Calculated properties

BaCu<sub>4</sub>Si<sub>2</sub> [Cmmm, no. 65] | DFT-r2SCAN | λ<sub>dip</sub> (reflectance): 670 nm | reflectance at the dip minimum: 47 %
TiPtZn2 [F-43m] | DFT-r2SCAN | λ<sub>dip</sub> (reflectance): 460 nm | reflectance at the dip minimum: 43 %
Mg<sub>6</sub>GaSi [Amm2, no. 38] | DFT-r2SCAN | λ<sub>dip</sub> (reflectance): 630 nm | reflectance at the dip minimum: 68 %
Pd2ZnAl2 [P4/mbm] | DFT-r2SCAN | λ<sub>dip</sub> (reflectance): 730 nm | reflectance at the dip minimum: 52 %